Relaxed structures from a DFT study of Mo substituting for Ru at the coincidence interface of RuAl(110) with Si-terminated 3C-SiC(111)

They can include metastable forms and reference structures, such as a clean host or a free molecule. Learned potentials proposed many of the starting structures, and made any amorphous part.

A slab (Al78C80MoRu77Si80, net moment 6.1 μB), relaxed in r2SCAN with the first 66 atoms held:
316
Lattice="-8.9482 8.4365 0 -5.9655 -12.6547 0 0 0 33.66" pbc="T T F"
Si -3.815 -3.89 14.043
Si -0.074 -0.059 14.044
Si -10.504 2.497 14.022
Si -5.266 -9.76 14.102
Si -7.515 -7.658 14.121
Si -4.512 -6.818 14.068
Si -9.772 -5.571 14.098
Si -6.78 -4.674 14.054
Si -11.979 -3.455 14.092
Si -9.026 -2.583 14.074
Si -6.049 -1.75 14.074
Si -3.044 -0.958 14.117
Si -11.249 -0.465 14.066
Si -8.294 0.38 14.081
Si -5.274 1.254 14.079
Si -2.323 2.077 14.072
Si -7.533 3.328 14.097
Si -4.564 4.195 14.066
Si -9.776 5.386 14.07
Si -6.815 6.277 14.053
C -4.012 -8.504 14.644
C -8.513 -4.281 14.636
C -10.742 -2.168 14.622
C -6.299 4.602 14.642
C -7.003 -9.369 14.675
C -9.242 -7.257 14.709
C -3.278 -5.556 14.661
C -11.516 -5.171 14.701
C -5.529 -3.414 14.696
C -2.553 -2.675 14.686
C -7.768 -1.312 14.749
C -4.812 -0.457 14.726
C -10.011 0.809 14.672
C -7.011 1.589 14.706
C -4.04 2.533 14.726
C -9.258 3.713 14.658
C -8.579 6.693 14.696
C -6.235 -6.356 14.803
C -13.73 -3.068 14.751
C -1.851 0.372 14.762
Ru -6.372 -0.106 16.366
Ru -6.388 -4.475 16.504
Ru -9.369 -4.341 16.546
Ru -3.488 -0.151 16.487
Ru -0.463 -0.214 16.475
Ru -9.481 -8.559 16.567
Ru -6.478 -8.618 16.611
Ru -12.351 -4.352 16.628
Ru -3.326 -4.41 16.563
Ru -9.439 -0.077 16.608
Al -11.008 1.851 16.601
Al -7.975 -6.51 16.725
Al -10.937 -6.439 16.668
Al -4.968 -2.362 16.663
Al -13.923 -2.303 16.742
Al -2.024 -2.256 16.685
Al -10.909 -2.214 16.676
Al -7.884 -2.237 16.699
Ru -12.575 -0.149 16.739
Al -7.847 1.945 16.654
Al -4.851 2.02 16.721
Ru -6.439 4.141 16.685
Al -7.944 6.161 16.658
Al -7.885 -10.7 16.758
Al -4.991 -6.472 16.762
Ru -9.382 3.953 16.754
Mo -13.756 -3.006 4.937
Si -5.334 -9.707 6.55
Si -7.564 -7.605 6.522
Si -4.594 -6.767 6.517
Si -9.797 -5.502 6.535
Si -6.814 -4.665 6.529
Si -3.837 -3.814 6.508
Si -9.042 -2.552 6.528
Si -6.067 -1.707 6.514
Si -3.1 -0.87 6.523
Si -11.303 -0.466 6.521
Si -8.304 0.397 6.503
Si -5.322 1.242 6.511
Si -2.327 2.078 6.522
Si -10.547 2.504 6.497
Si -7.566 3.351 6.501
Si -4.571 4.201 6.511
Si -9.811 5.456 6.52
Si -6.826 6.337 6.532
Si -12.01 -3.403 6.561
Si -0.126 -0.044 6.561
C -7.062 -9.301 7.134
C -4.08 -8.46 7.13
C -9.295 -7.195 7.135
C -6.317 -6.357 7.144
C -3.333 -5.515 7.108
C -8.547 -4.246 7.138
C -5.567 -3.402 7.127
C -2.589 -2.56 7.131
C -10.775 -2.145 7.143
C -7.798 -1.291 7.13
C -4.823 -0.448 7.135
C -1.846 0.383 7.142
C -10.048 0.803 7.103
C -7.056 1.661 7.119
C -4.064 2.503 7.119
C -9.299 3.763 7.115
C -6.315 4.627 7.097
C -8.562 6.71 7.148
C -11.525 -5.088 7.155
C -13.771 -2.985 7.173
Si -7.053 -9.309 9.044
Si -4.072 -8.471 9.039
Si -9.29 -7.202 9.04
Si -6.309 -6.364 9.043
Si -3.326 -5.521 9.014
Si -8.541 -4.252 9.045
Si -5.559 -3.409 9.029
Si -2.584 -2.567 9.032
Si -10.774 -2.146 9.05
Si -7.792 -1.297 9.033
Si -4.816 -0.453 9.037
Si -1.837 0.385 9.05
Si -10.037 0.804 9.016
Si -7.051 1.654 9.021
Si -4.064 2.499 9.031
Si -9.293 3.756 9.018
Si -6.308 4.609 9.017
Si -11.525 -5.094 9.057
Si -13.765 -2.988 9.054
Si -8.554 6.705 9.052
C -5.056 -5.104 9.641
C -2.078 -4.263 9.636
C -9.526 -0.884 9.643
C -11.77 1.224 9.634
C -8.786 2.063 9.634
C -5.801 2.916 9.634
C -8.042 5.011 9.646
C -6.551 -11.006 9.654
C -8.781 -8.895 9.66
C -5.802 -8.059 9.664
C -11.028 -6.788 9.652
C -8.042 -5.947 9.664
C -13.269 -4.682 9.656
C -10.274 -3.837 9.673
C -7.289 -2.991 9.654
C -4.314 -2.145 9.655
C -12.513 -1.733 9.652
C -1.339 -1.308 9.665
C -6.545 -0.034 9.656
C -3.566 0.804 9.662
Si -5.049 -5.112 11.535
Si -2.075 -4.269 11.533
Si -9.523 -0.885 11.544
Si -11.763 1.211 11.535
Si -8.777 2.056 11.538
Si -5.796 2.918 11.541
Si -8.042 5.001 11.549
Si -6.544 -11.003 11.556
Si -8.779 -8.89 11.567
Si -5.79 -8.067 11.569
Si -11.028 -6.794 11.552
Si -8.034 -5.955 11.565
Si -13.263 -4.683 11.553
Si -10.271 -3.842 11.575
Si -7.285 -2.995 11.552
Si -4.311 -2.155 11.554
Si -12.502 -1.736 11.559
Si -1.335 -1.319 11.564
Si -6.544 -0.033 11.558
Si -3.562 0.802 11.565
C -3.81 -3.849 12.147
C -11.251 -0.473 12.147
C -10.514 2.471 12.134
C -5.283 -9.77 12.18
C -7.514 -7.635 12.198
C -4.547 -6.798 12.165
C -9.774 -5.544 12.186
C -6.776 -4.695 12.161
C -12.014 -3.436 12.178
C -9.008 -2.575 12.17
C -6.039 -1.729 12.177
C -3.069 -0.896 12.202
C -0.093 -0.045 12.165
C -8.276 0.367 12.169
C -5.287 1.231 12.176
C -2.312 2.061 12.177
C -7.527 3.306 12.167
C -4.55 4.177 12.155
C -9.775 5.423 12.16
C -6.809 6.277 12.157
Ru -6.448 -10.721 18.744
Al -7.956 -8.583 18.707
Ru -12.399 -6.477 18.736
Ru -3.461 -6.505 18.741
Ru -9.439 -6.444 18.728
Al -13.896 -4.376 18.743
Al -7.912 -4.359 18.68
Al -4.937 -4.379 18.68
Ru -9.408 -2.261 18.696
Ru -6.422 -2.258 18.67
Ru -12.41 -2.235 18.726
Ru -3.475 -2.238 18.699
Al -10.874 -0.156 18.744
Al -4.963 -0.154 18.696
Al -1.942 -0.173 18.729
Al -7.912 -0.147 18.704
Ru -3.437 1.927 18.743
Ru -9.437 1.998 18.664
Ru -6.418 1.95 18.695
Al -4.899 4.069 18.749
Ru -9.423 6.152 18.678
Al -5.022 -8.594 18.827
Ru -6.464 -6.477 18.766
Al -10.938 -4.346 18.76
Al -10.989 4.079 18.792
Al -7.886 4.072 18.829
Ru -9.409 -8.589 20.842
Al -10.914 -6.475 20.843
Ru -12.41 -4.371 20.85
Ru -9.414 -4.359 20.837
Ru -6.439 -4.361 20.816
Ru -3.487 -4.371 20.843
Al -13.904 -2.258 20.85
Al -10.907 -2.253 20.827
Al -7.92 -2.255 20.817
Al -4.958 -2.257 20.828
Al -1.968 -2.266 20.822
Ru -6.436 -0.152 20.817
Ru -3.459 -0.16 20.833
Ru -0.473 -0.162 20.838
Ru -9.411 -0.141 20.822
Al -10.904 1.962 20.825
Al -7.933 1.962 20.809
Al -4.945 1.952 20.841
Ru -9.431 4.068 20.845
Al -7.933 6.167 20.829
Al -7.927 -10.713 20.862
Ru -6.474 -8.594 20.871
Al -7.941 -6.469 20.861
Al -4.964 -6.485 20.863
Ru -12.403 -0.145 20.858
Ru -6.416 4.059 20.855
Ru -3.451 -6.478 22.946
Al -13.901 -4.369 22.949
Al -10.911 -4.363 22.943
Al -7.919 -4.371 22.95
Ru -12.406 -2.258 22.948
Ru -9.416 -2.258 22.94
Ru -6.441 -2.256 22.949
Ru -3.462 -2.263 22.948
Al -10.903 -0.152 22.938
Al -7.928 -0.151 22.932
Al -4.95 -0.153 22.939
Al -1.97 -0.155 22.944
Ru -9.416 1.96 22.943
Al -10.918 4.067 22.941
Al -7.929 4.067 22.937
Ru -6.441 -10.702 22.968
Al -7.937 -8.585 22.98
Al -4.961 -8.583 22.961
Ru -12.41 -6.477 22.951
Ru -9.43 -6.474 22.953
Ru -6.446 -6.479 22.994
Al -4.966 -4.376 22.957
Ru -6.442 1.957 22.95
Ru -3.459 1.954 22.96
Al -4.941 4.067 22.953
Ru -9.425 6.174 22.951
Al -10.921 -6.48 25.047
Ru -12.404 -4.368 25.039
Ru -9.424 -4.373 25.035
Ru -3.452 -4.369 25.034
Al -10.911 -2.26 25.048
Ru -9.422 -0.151 25.034
Ru -6.446 -0.155 25.031
Ru -3.461 -0.153 25.045
Ru -12.401 -0.143 25.034
Ru -0.473 -0.148 25.037
Al -10.906 1.962 25.039
Ru -9.416 4.07 25.035
Ru -6.448 4.066 25.037
Al -7.945 -10.701 25.072
Ru -9.431 -8.587 25.051
Ru -6.442 -8.58 25.111
Al -7.954 -6.479 25.059
Al -4.929 -6.476 25.052
Ru -6.44 -4.375 25.103
Al -13.882 -2.261 25.061
Al -7.944 -2.258 25.053
Al -4.941 -2.256 25.06
Al -1.964 -2.256 25.058
Al -7.934 1.956 25.057
Al -4.956 1.954 25.063
Al -7.93 6.18 25.061
Ru -6.427 -10.672 27.149
Al -8.004 -8.648 27.126
Al -4.88 -8.619 27.115
Ru -9.463 -6.489 27.132
Ru -3.416 -6.469 27.123
Al -13.891 -4.364 27.123
Al -10.917 -4.359 27.12
Al -7.995 -4.341 27.114
Al -4.877 -4.312 27.113
Ru -6.452 -2.284 27.143
Al -10.907 -0.164 27.117
Al -7.938 -0.157 27.12
Al -4.978 -0.165 27.129
Al -1.943 -0.136 27.131
Ru -9.436 1.962 27.146
Al -4.97 4.028 27.126
Al -10.9 4.107 27.116
Al -7.933 4.068 27.12
Ru -12.396 -6.482 27.152
Ru -12.389 -2.271 27.156
Ru -9.434 -2.252 27.156
Ru -3.439 -2.226 27.158
Ru -6.463 1.944 27.155
Ru -3.482 1.923 27.166
Ru -9.406 6.189 27.154

A slab (Al78C80MoRu77Si80, net moment 20 μB), relaxed in r2SCAN with the first 66 atoms held:
316
Lattice="-8.9482 8.4365 0 -5.9655 -12.6547 0 0 0 33.66" pbc="T T F"
Si -3.815 -3.89 14.043
Si -0.074 -0.059 14.044
Si -10.504 2.497 14.022
Si -5.266 -9.76 14.102
Si -7.515 -7.658 14.121
Si -4.512 -6.818 14.068
Si -9.772 -5.571 14.098
Si -6.78 -4.674 14.054
Si -11.979 -3.455 14.092
Si -9.026 -2.583 14.074
Si -6.049 -1.75 14.074
Si -3.044 -0.958 14.117
Si -11.249 -0.465 14.066
Si -8.294 0.38 14.081
Si -5.274 1.254 14.079
Si -2.323 2.077 14.072
Si -7.533 3.328 14.097
Si -4.564 4.195 14.066
Si -9.776 5.386 14.07
Si -6.815 6.277 14.053
C -4.012 -8.504 14.644
C -8.513 -4.281 14.636
C -10.742 -2.168 14.622
C -6.299 4.602 14.642
C -7.003 -9.369 14.675
C -9.242 -7.257 14.709
C -3.278 -5.556 14.661
C -11.516 -5.171 14.701
C -5.529 -3.414 14.696
C -2.553 -2.675 14.686
C -7.768 -1.312 14.749
C -4.812 -0.457 14.726
C -10.011 0.809 14.672
C -7.011 1.589 14.706
C -4.04 2.533 14.726
C -9.258 3.713 14.658
C -8.579 6.693 14.696
C -6.235 -6.356 14.803
C -13.73 -3.068 14.751
C -1.851 0.372 14.762
Ru -6.372 -0.106 16.366
Ru -6.388 -4.475 16.504
Ru -9.369 -4.341 16.546
Ru -3.488 -0.151 16.487
Ru -0.463 -0.214 16.475
Ru -9.481 -8.559 16.567
Ru -6.478 -8.618 16.611
Ru -12.351 -4.352 16.628
Ru -3.326 -4.41 16.563
Ru -9.439 -0.077 16.608
Al -11.008 1.851 16.601
Al -7.975 -6.51 16.725
Al -10.937 -6.439 16.668
Al -4.968 -2.362 16.663
Al -13.923 -2.303 16.742
Al -2.024 -2.256 16.685
Al -10.909 -2.214 16.676
Al -7.884 -2.237 16.699
Ru -12.575 -0.149 16.739
Al -7.847 1.945 16.654
Al -4.851 2.02 16.721
Ru -6.439 4.141 16.685
Al -7.944 6.161 16.658
Al -7.885 -10.7 16.758
Al -4.991 -6.472 16.762
Ru -9.382 3.953 16.754
Si -5.339 -9.698 6.505
Si -7.563 -7.614 6.516
Si -4.584 -6.766 6.507
Si -9.772 -5.515 6.517
Si -6.808 -4.664 6.516
Si -3.834 -3.817 6.505
Si -9.021 -2.558 6.513
Si -6.063 -1.708 6.511
Si -3.092 -0.867 6.513
Si -11.297 -0.417 6.505
Si -0.132 -0.043 6.511
Si -8.303 0.399 6.507
Si -5.321 1.244 6.514
Si -2.345 2.087 6.516
Si -10.546 2.509 6.502
Si -7.563 3.347 6.508
Si -4.578 4.192 6.517
Si -9.808 5.454 6.508
Si -6.838 6.282 6.512
Si -12.039 -3.396 6.849
C -7.061 -9.309 7.135
C -4.078 -8.465 7.126
C -9.296 -7.202 7.139
C -6.314 -6.358 7.133
C -3.33 -5.513 7.117
C -11.532 -5.1 7.099
C -8.546 -4.248 7.138
C -5.564 -3.402 7.128
C -13.78 -2.98 7.09
C -2.586 -2.559 7.127
C -10.779 -2.133 7.092
C -7.798 -1.292 7.132
C -4.819 -0.448 7.133
C -1.842 0.394 7.137
C -10.039 0.814 7.122
C -7.056 1.657 7.125
C -4.073 2.503 7.138
C -9.296 3.764 7.121
C -6.312 4.609 7.13
C -8.556 6.716 7.133
Si -7.054 -9.308 9.035
Si -4.073 -8.467 9.031
Si -9.286 -7.206 9.04
Si -6.306 -6.364 9.035
Si -3.326 -5.519 9.017
Si -8.535 -4.254 9.042
Si -5.557 -3.409 9.027
Si -2.584 -2.567 9.027
Si -7.787 -1.298 9.031
Si -4.814 -0.453 9.033
Si -1.84 0.385 9.037
Si -10.036 0.813 9.023
Si -7.051 1.653 9.026
Si -4.067 2.498 9.039
Si -9.293 3.756 9.022
Si -6.313 4.6 9.03
Si -8.556 6.705 9.037
Si -11.528 -5.102 9.064
Si -13.775 -2.983 9.058
Si -10.773 -2.138 9.061
C -6.554 -11.006 9.648
C -11.027 -6.79 9.648
C -5.057 -5.104 9.64
C -13.269 -4.681 9.646
C -2.077 -4.261 9.637
C -12.514 -1.73 9.645
C -9.525 -0.883 9.638
C -11.771 1.224 9.636
C -8.784 2.065 9.641
C -5.802 2.913 9.648
C -8.044 5.014 9.648
C -8.781 -8.896 9.663
C -5.802 -8.059 9.659
C -8.041 -5.947 9.661
C -10.275 -3.838 9.659
C -7.288 -2.992 9.653
C -4.313 -2.146 9.653
C -1.337 -1.307 9.658
C -6.545 -0.036 9.657
C -3.565 0.803 9.663
Si -5.049 -5.112 11.534
Si -2.075 -4.268 11.533
Si -9.524 -0.886 11.546
Si -11.764 1.212 11.536
Si -8.777 2.058 11.541
Si -5.798 2.916 11.547
Si -6.544 -11.003 11.556
Si -8.778 -8.89 11.567
Si -5.79 -8.066 11.566
Si -11.029 -6.793 11.555
Si -8.032 -5.955 11.563
Si -13.264 -4.684 11.552
Si -10.27 -3.843 11.575
Si -7.284 -2.996 11.551
Si -4.31 -2.155 11.552
Si -12.502 -1.735 11.561
Si -1.335 -1.32 11.558
Si -6.543 -0.034 11.559
Si -3.561 0.801 11.564
Si -8.044 5.002 11.55
C -3.81 -3.849 12.146
C -11.251 -0.473 12.144
C -10.515 2.471 12.134
C -5.283 -9.769 12.176
C -7.514 -7.635 12.196
C -4.548 -6.798 12.164
C -9.774 -5.544 12.182
C -6.777 -4.695 12.16
C -12.014 -3.436 12.172
C -9.008 -2.576 12.165
C -6.039 -1.73 12.176
C -3.068 -0.897 12.2
C -0.092 -0.046 12.161
C -8.276 0.367 12.166
C -5.286 1.23 12.178
C -2.311 2.06 12.175
C -7.527 3.307 12.17
C -4.55 4.178 12.154
C -9.775 5.424 12.16
C -6.808 6.278 12.154
Ru -6.448 -10.724 18.743
Al -7.954 -8.584 18.711
Ru -12.399 -6.478 18.738
Ru -3.46 -6.507 18.741
Ru -9.439 -6.447 18.729
Al -13.897 -4.377 18.739
Al -7.912 -4.361 18.676
Al -4.936 -4.38 18.679
Ru -9.409 -2.262 18.694
Ru -6.423 -2.259 18.67
Ru -12.411 -2.235 18.726
Ru -3.475 -2.239 18.696
Al -10.871 -0.156 18.744
Al -4.961 -0.154 18.696
Al -1.944 -0.174 18.728
Al -7.917 -0.147 18.704
Ru -3.436 1.928 18.744
Ru -9.437 2.001 18.667
Ru -6.42 1.952 18.694
Al -4.901 4.068 18.748
Ru -9.422 6.147 18.677
Al -5.025 -8.595 18.83
Ru -6.463 -6.477 18.765
Al -10.94 -4.347 18.76
Al -10.99 4.078 18.791
Al -7.882 4.072 18.832
Ru -9.414 -8.59 20.843
Al -10.918 -6.471 20.843
Ru -12.418 -4.373 20.846
Ru -9.409 -4.359 20.829
Ru -6.44 -4.358 20.81
Ru -3.489 -4.369 20.841
Al -10.902 -2.258 20.823
Al -7.926 -2.253 20.814
Al -4.956 -2.254 20.824
Al -1.971 -2.268 20.82
Ru -6.443 -0.15 20.809
Ru -3.456 -0.162 20.833
Ru -0.471 -0.168 20.832
Ru -9.416 -0.139 20.83
Al -4.948 1.948 20.837
Al -10.903 1.964 20.827
Al -7.936 1.963 20.815
Ru -9.429 4.067 20.844
Al -7.929 6.164 20.832
Al -7.921 -10.714 20.867
Ru -6.474 -8.595 20.879
Al -7.939 -6.473 20.86
Al -4.964 -6.489 20.862
Al -13.911 -2.256 20.854
Ru -12.397 -0.147 20.856
Ru -6.411 4.058 20.864
Ru -9.434 -6.478 22.945
Ru -3.447 -6.476 22.942
Al -13.905 -4.369 22.949
Al -10.908 -4.367 22.924
Al -7.924 -4.373 22.937
Al -4.964 -4.375 22.948
Ru -12.396 -2.259 22.936
Ru -9.418 -2.254 22.948
Ru -6.445 -2.261 22.942
Ru -3.461 -2.265 22.947
Al -4.959 -0.155 22.929
Al -1.967 -0.153 22.945
Al -7.929 -0.149 22.932
Ru -3.47 1.952 22.946
Al -10.914 4.066 22.936
Al -7.93 4.066 22.94
Ru -9.425 6.174 22.945
Ru -6.44 -10.675 23.009
Al -7.946 -8.592 22.98
Al -4.947 -8.587 22.956
Ru -12.409 -6.483 22.961
Ru -6.445 -6.507 23.004
Al -10.924 -0.149 22.965
Ru -9.421 1.956 22.951
Ru -6.442 1.959 22.952
Al -4.925 4.066 22.98
Al -8.04 -6.39 25.025
Al -4.845 -6.379 25.025
Ru -12.381 -4.415 25.03
Ru -9.444 -4.325 25.031
Ru -3.431 -4.324 25.037
Al -13.788 -2.356 25.022
Ru -9.428 -0.151 25.032
Ru -3.489 -0.2 25.038
Ru -6.446 -0.148 25.032
Al -2.077 1.86 25.031
Ru -9.419 4.059 25.035
Ru -6.438 4.065 25.039
Ru -9.351 -8.596 25.104
Al -10.895 -6.502 25.066
Ru -6.445 -4.389 25.059
Al -7.92 -2.254 25.056
Al -4.985 -2.275 25.054
Al -10.932 -2.238 25.057
Al -1.936 -2.249 25.056
Ru -12.49 -0.144 25.093
Ru -0.477 -0.133 25.06
Al -10.917 1.955 25.055
Al -7.931 1.956 25.057
Al -4.949 1.957 25.06
Al -7.948 6.169 25.062
Mo -6.434 -8.591 25.439
Ru -6.438 -10.416 27.005
Ru -6.442 -6.761 27.004
Ru -12.42 -6.452 27.147
Al -10.915 -4.371 27.136
Al -7.923 -4.413 27.112
Al -4.949 -4.393 27.112
Al -13.906 -4.33 27.108
Ru -9.411 -2.293 27.144
Ru -3.463 -2.261 27.133
Al -10.866 -0.162 27.131
Al -7.947 -0.167 27.117
Al -4.984 -0.186 27.131
Al -1.971 -0.132 27.115
Ru -9.42 1.975 27.146
Al -10.886 4.102 27.129
Al -7.922 4.078 27.121
Al -5 4.071 27.141
Ru -9.447 -6.455 27.182
Ru -3.414 -6.44 27.171
Ru -12.383 -2.286 27.175
Ru -6.453 -2.288 27.171
Ru -6.45 1.935 27.15
Ru -3.503 1.914 27.178
Ru -9.415 6.202 27.171
Al -8.236 -8.602 27.5
Al -4.644 -8.578 27.502
